## intermetallic V2FeRh (space group P4/mmm, #123)
DFT (r2SCAN) results
lightness in the CIE L*a*b* color space: 80
CIELAB red-green coordinate a*: 3
b* (CIELAB color): 3
CIELAB chroma: 5

## ZrFeNiSi2 (space group I-4m2)
DFT (r2SCAN) results
lightness in the CIE L*a*b* color space: 74
CIELAB red-green coordinate a*: 0.00
b* (CIELAB color): 4
CIELAB chroma: 4

## intermetallic La4RhAu3 (space group Pmm2, #25)
DFT (r2SCAN) results
lightness in the CIE L*a*b* color space: 76
CIELAB red-green coordinate a*: 2
b* (CIELAB color): 6
CIELAB chroma: 6

## Sc3MgPd12 (space group P4/mmm)
DFT (r2SCAN) results
lightness in the CIE L*a*b* color space: 81
CIELAB red-green coordinate a*: -4
b* (CIELAB color): -9
CIELAB chroma: 10

## intermetallic NbNiRhIn (space group F-43m, #216)
DFT (r2SCAN) results
lightness in the CIE L*a*b* color space: 75
CIELAB red-green coordinate a*: 4
b* (CIELAB color): -4
CIELAB chroma: 6

## ScCu2Zn9 (space group I41/amd)
DFT (r2SCAN) results
lightness in the CIE L*a*b* color space: 81
CIELAB red-green coordinate a*: 3
b* (CIELAB color): -2
CIELAB chroma: 4

## intermetallic Nb6MoRu5 (space group Immm, #71)
DFT (r2SCAN) results
lightness in the CIE L*a*b* color space: 82
CIELAB red-green coordinate a*: -2
b* (CIELAB color): -2
CIELAB chroma: 3

## LaRh6Sn3Si (space group P-6m2)
DFT (r2SCAN) results
lightness in the CIE L*a*b* color space: 78
CIELAB red-green coordinate a*: -1
b* (CIELAB color): 1
CIELAB chroma: 1

## CaNiCuAs2 (calcium nickel copper arsenide) (space group I-4m2, #119)
DFT (r2SCAN) results
lightness in the CIE L*a*b* color space: 73
CIELAB red-green coordinate a*: 1
b* (CIELAB color): 9
CIELAB chroma: 9

## intermetallic Pd2CuAg5 (space group Pbam, #55)
DFT (r2SCAN) results
lightness in the CIE L*a*b* color space: 81
CIELAB red-green coordinate a*: 3
b* (CIELAB color): 9
CIELAB chroma: 9

## intermetallic Ca2TiIr3 (space group P6_3/mmc, #194)
DFT (r2SCAN) results
lightness in the CIE L*a*b* color space: 79
CIELAB red-green coordinate a*: 1
b* (CIELAB color): 5
CIELAB chroma: 5

## intermetallic La2Rh4Ga3Sn (space group P-4m2, #115)
DFT (r2SCAN) results
lightness in the CIE L*a*b* color space: 79
CIELAB red-green coordinate a*: -3
b* (CIELAB color): 4
CIELAB chroma: 5